Computed values

Task: estimate the r2SCAN result for a Zn atom (bonded to 4 O; 3.75 Å from the defect) at an O vacancy (charge 0; the missing O was bonded to 2 Ga and 1 Zn; nearest metals Ga at 1.5 Å, Ga at 1.6 Å, Zn at 2.4 Å, Zn at 3.1 Å and Ga at 3.2 Å) in amorphous Ga-Zn oxide (Ga:Zn = 2:1) (remark: such values missed their lab check; a learned potential made the glass).
Answer: ⁶⁷Zn quadrupole coupling constant (C_Q) -23.8 MHz and ηQ 0.85

Task: estimate the RPBE on r2SCAN geometries result for the recoil ejection of WCl2 from the surface of clean W(110) surface after addition of 4.7 Cl/nm² (kick along the outward normal to the group WCl2 as a whole with ligands that it shared with its neighbours, which has 10 W-W and 4 Cl-W bonds to the surface and whose W lies 1.83 Å below the highest atom, 0.85 nm² cell at 0 K) (remark: the same calculation in r2SCAN missed its lab check on differences between elements' cohesive energies).
Answer: single-point removal energy of neutral WCl₂ with no geometry optimization 10.54 eV

Q: What does r2SCAN+rVV10 give for tetragonal (P4mm) PbTiO₃(001) sandwiched between short-circuited Al(001) electrodes (16 cation planes thick, ending in TiO2 below and PbO above, fcc Al strained to fit the film, abrupt single-domain model, polarized away from the top interface, planes counted from the interface that the polarization points away from) (remark: not checked against measurements; an electrode reconstructed)?
A: The out-of-plane polar off-centering of cations relative to anions in cation plane 7 is 0.34 angstrom, the out-of-plane polar off-centering of cations relative to anions in cation plane 8 is 0.26 angstrom, the out-of-plane polar off-centering of cations relative to anions in cation plane 9 is 0.33 angstrom, the out-of-plane polar off-centering of cations relative to anions in cation plane 10 is 0.25 angstrom, the out-of-plane polar off-centering of cations relative to anions in cation plane 11 is 0.30 angstrom and the out-of-plane polar off-centering of cations relative to anions in cation plane 12 is 0.21 angstrom.

Q: What does rev-vdW-DF2 give for the band of the torsion of OH bonded to Hf (mixed with the Hf-O stretch of OH bonded to Hf; motion of the slab's own bonds; 3 modes per cell) at the reacting site before the step O-H* + HfI4 → O-HfI3* + HI on hydroxylated monoclinic HfO2(-111), with 2.3 terminal OH and 2.3 bridging OH per nm² (1.3 nm² cell) (remark: not checked against measurements; less sure, as it couples to atoms that were held)?
A: The out-of-plane IR intensity per cell is 18 km/mol.

Task: estimate the rev-vdW-DF2//r2SCAN+rVV10 result for the reaction O-H* + TiCp(NMe2)3 → O-Ti(C5H5)(NMe2)2* + HNMe2 (first ligand exchange) on α-cristobalite SiO₂(101) with a single-silanol density of 4.9 nm⁻² (1.63 nm² surface cell) (remark: r2SCAN+rVV10 missed its lab check on barriers; a barrierless path may exist; a higher saddle may lie on the way; the saddle covers only a later part of the step; the saddle covers only part of the step).
Answer: reverse activation barrier Ea,r with respect to the adsorbed products 0.13 eV

Task: estimate the LAK on r2SCAN geometries result for an In atom (with a share of the trapped electrons; neighbours O at 2.10, 2.16, 2.21, 2.32 and 2.43 Å; nearest metal In at 2.93 Å; 2.58 Å from the defect) at interstitial H (charge -1; as a hydroxyl; nearest metals Ga at 2.5 Å, In at 2.6 Å, In at 2.6 Å, Ga at 2.6 Å and In at 3.1 Å) in amorphous multicomponent oxide with In, Ga and Zn cations in a mole ratio of 3:1:1 (remark: such values missed their lab check, which had only other elements; a learned potential made the glass; metals trap two of the electrons, and in HSE06 such forms are almost never as stable as charge +1).
Answer: quadrupole coupling constant C_Q of ¹¹⁵In 250 MHz and ηQ 0.56

Task: estimate the r2SCAN result for La incorporated on the Mo sublattice (La_Mo) in MoN in Pnma (remark: not checked against measurements; the perfect host can distort, which makes this less sure).
Answer: La impurity formation energy, referenced to bulk La and bulk Mo 1.93 eV

Q: What does PBEsol ΔSCF on r2SCAN+rVV10 geometries give for a surface Ta atom (bonded to 3 N, and to O and C of the adsorbate; level with the adsorbate-free surface's top heavy atom; Ta-N 2.22 to 2.26 Å, Ta-adsorbate O 2.22 Å, Ta-adsorbate C 2.25 Å) beside reacted acetic acid (split into C2H3O (on Ta), O (on Ta) and H (on Ta)) on bare θ-TaN(0001), ending in Ta (coverage 1.12 per nm²) (remark: its lab check passed, but had no case like this; the surface is metastable, as it has a lower form; other products may be lower)?
A: The Ta 4f7/2 chemical shift referenced to the substrate's own Ta 4f7/2 line is -0.50 eV.

Q: What does RPBE at r2SCAN's lattice give for P incorporated on the N sublattice neighboring P incorporated on the N sublattice (P_N–P_N) in wurtzite GaN (Cs-symmetric defect, net charge +2)?
A: The mean P–Ga distance (defect P to 3 Ga neighbours) is 2.258 angstrom.

Task: estimate the r2SCAN result for O incorporated on the C sublattice neighboring O incorporated on the C sublattice (O_C–O_C) in 4H-CSi (4H polytype, charge -1, C1 symmetry, local vibrational mode: the only one found about its light atoms, in a phonon gap) (remark: its lab check passed, but had no case like this).
Answer: wave number within the harmonic approximation 683 cm-1, harmonic vibrational wavenumber after ¹⁶O → ¹⁸O substitution of both defect O atoms 670 cm-1 and harmonic wavenumber with ¹³C in place of ¹²C at one nearby C 673 cm-1

Q: What does LAK on r2SCAN geometries give for an O atom (bonded to 3 Ga; 2.99 Å from the defect) at an O vacancy holding one H (charge -1; as H on metal; the missing O was bonded to 3 Ga; nearest metals Ga at 1.5 Å, Ga at 1.5 Å, Ga at 1.8 Å, Ga at 3.3 Å and Ga at 3.5 Å) in amorphous Ga-Zn oxide (Ga:Zn = 5:1) (remark: such values missed their lab check; a learned potential made the glass; metals trap two of the electrons)?
A: The nuclear quadrupole coupling constant C_Q of ¹⁷O is 3.28 MHz.

Q: What does rev-vdW-DF2 give for cyclo[C(O)CCH₂CHCCCH₂CH₂]* + * → cyclo[C(O)CCHCHCCCH₂CH₂]* + H* over Ir(100) (remark: not checked against measurements)?
A: The energy change of the surface reaction, each species adsorbed on its own is -0.11 eV.

Task: estimate the r2SCAN with a full core hole result for an O atom (neighbours Ga at 1.89 Å (which has 4 O), In at 2.20 Å (5 O), In at 2.23 Å (6 O), In at 2.35 Å (5 O)) in amorphous multicomponent oxide with In, Ga and Zn cations in a mole ratio of 2:1:2 (non-defective cell, melt-quench realization 5, spectrum broadened by 1 eV, photon energies calibrated using the experimental ZnO peak) (remark: such values missed their lab check; a learned potential made the glass).
Answer: O K-edge XANES onset energy at σ = 0.25 Mb 531.51 eV, intensity-weighted mean energy of the O K-edge absorption (528–548 eV) 538.82 eV, O K-edge NEXAFS peak position (1st of 3) 533.3 eV, O K-edge absorption peak energy (2nd of 3 peaks) 539.8 eV and energy of the 3rd of 3 absorption maxima at the oxygen K edge 544.6 eV

Task: estimate the harmonic transition-state theory on RPBE//rev-vdW-DF2 result for the reaction SiHCl3* → SiCl3* + H* on Ni/Si-terminated NiSi(111) precovered with 1.9 Me-amd per nm² (1.54 nm² cell, Me-amd: N,N'-dimethylacetamidinate) (remark: the layer rearranges into a higher form than its reference, and a lower one may exist; the search may have missed a lower arrangement of the layer; any barrier to entering the layer is left out; may be too fast, as any rise to the separated fragments isn't counted).
Answer: log10 of the reactive sticking coefficient at 300 °C, neglecting site blocking by the layer -8.0

Task: estimate the r2SCAN result for an O atom (bonded to 1 In, 1 Ga and 1 Zn; 3.55 Å from the defect) at an O vacancy holding one H (charge -1; as H on metal; the missing O was bonded to 2 In and 2 Zn; nearest metals Zn at 1.8 Å, Zn at 2.0 Å, In at 2.1 Å, In at 2.6 Å and Zn at 3.8 Å) in amorphous InGaZnO4 (remark: such values missed their lab check; a learned potential made the glass; it may ionize in a larger cell; metals trap two of the electrons, and in HSE06 such forms are almost never as stable as charge +1; the sign means little, as η is near 1).
Answer: nuclear quadrupole coupling constant C_Q of ¹⁷O -4.31 MHz and ηQ 0.98

Task: estimate the HSE06 result for a V_O–F complex near the o-Hf₀.₅Zr₀.₅O₂(100)/a-SiO₂ interface (a-SiO₂ side of interface 1, d = 0.6 Å) (remark: one site in one model).
Answer: net spin moment of the cell at charge 0 1 μ_B, d_min of the F atom (bond to Hf, q = 0) 1.936 angstrom, IAO charge on the fluorine atom (q = 0) -0.51 e and Hirshfeld spin moment of the Si atom carrying the most spin, charge state 0 0.57 μ_B

Task: estimate the r2SCAN+rVV10 result for diffusion of the interstitial N along the coincidence interface of C54 TiSi2(001) with two sheets of graphene (matched at 1:4 surface cells, rotated by 0.1°, graphene strained by -2.8% and -3.4%, with a the shortest axis and c the longest) (remark: the same calculation in r2SCAN missed its lab check; an idealized interface).
Answer: segregation energy relative to the same defect in bulk TiSi₂ (negative = favourable) -1.93 eV

Q: What does HSE06 give for Ni incorporated on the Mg sublattice (Ni_Mg) in MgO in Fm-3m (M_tot = 1 μ_B at q = +1, M_tot = 2 μ_B at q = 0) (remark: such energies were too low in their lab check)?
A: The Eem for electron capture at q = +1 (vertical, if radiative) is 3.97 eV and the vertical absorption energy for exciting a valence band electron to the defect at charge +1 is 2.57 eV.

Task: estimate the ωB97M-V/SMD//B3LYP-D4 result for the first intermediate in the aqueous cleavage of the Si-N bond of Si(CH3)(NH2)2-NHSiH3 (a cluster model of SiCN) by F⁻ with NH4⁺ (3 further explicit waters, etchant at 1 mol/L, its parts already together, associative path; at this point: adduct).
Answer: Wiberg bond order between the central Si and the leaving N 0.76, q_IAO(central Si) 1.71 e, IAO partial charge of the leaving nitrogen atom -1.17 e and Si-F WBO (newly formed bond) 0.46

Q: What does r2SCAN give for a Ga atom (bonded to 4 O; 3.46 Å from the defect) at an O vacancy (charge 0; the missing O was bonded to 1 Ga and 3 Zn; nearest metals Zn at 1.4 Å, Zn at 1.8 Å, Zn at 2.1 Å, Ga at 2.2 Å and Ga at 3.5 Å) in amorphous GaZnO_x (Ga/Zn = 1/1) (remark: such values missed their lab check; a learned potential made the glass)?
A: The ⁷¹Ga NMR quadrupolar coupling parameter C_Q is 16.0 MHz and the ηQ is 0.43.

Task: estimate the HSE06 result for an Al vacancy defect neighboring C incorporated on the Al sublattice (v_Al–C_Al) in α-Al₂O₃ (charge 0, spin 1, about C1 symmetry, nucleus: Al with 6 O at 1.81 to 2.05 Å, 10.75 Å from the atom with the most spin) (remark: the ground state is unsure; the isotropic part lacks core polarization).
Answer: ²⁷Al principal hyperfine constant Aii (smallest in magnitude) -9.80 MHz, intermediate-magnitude principal value of the ²⁷Al hyperfine tensor -11.1 MHz and ²⁷Al principal hyperfine constant Aii (largest in magnitude) -11.3 MHz

Task: estimate the PBEsol on r2SCAN+rVV10 geometries result for an antipolar o-HfO₂ (001) film (Pbca, freestanding, 6 cation layers thick) (indices referred to a 10.0 × 5.2 × 5.0 Å cell, clean surfaces, 2 Y substituting for Hf and 1 O vacancy per 52 Å² surface cell, dopants in the top cation layer) (remark: not checked against measurements).
Answer: solution energy with chemical potentials set by bixbyite-type Y₂O₃ and m-HfO₂ -0.258 eV per Y and vacuum-level offset of the doped film minus that of the undoped film (dopant-side face relative to the opposite face) -1.26 eV

Q: What does PBEsol give for wurtzite ZnO alloyed with Cd at 8.33% of the cation sites ((0001)-oriented film at -2% epitaxial strain, biaxial, one Zn₄₄Cd₄O₄₈ special quasirandom structure, uniform switching through the hexagonal layered (h-BN-type) phase) (remark: not checked against measurements)?
A: The energy barrier to polarisation reversal, ΔEb is 319.5 meV per formula unit, the ΔE(reversed − initial), same dopant site occupancy is 0.0 meV per formula unit and the half of the polarisation reversal 2P_s along the c-axis is 92.4 μC/cm2.

Task: estimate the r2SCAN+rVV10 result for SrO-terminated tetragonal SrTiO₃(001), hydroxylated with 3.3 two-Sr-bridging OH and 3.3 lattice OH per nm², with O₃ adsorbed (intact molecule, surface coverage 0.83 nm^-2) (remark: not checked against measurements; the gap nearly closes, so it's sensitive to the cell and method; the real surface's reconstruction is left out; the surface is metastable, as it has a lower form; at best metastable, as a reacted form is lower in r2SCAN+rVV10).
Answer: adsorption energy (negative if bound) -1.02 eV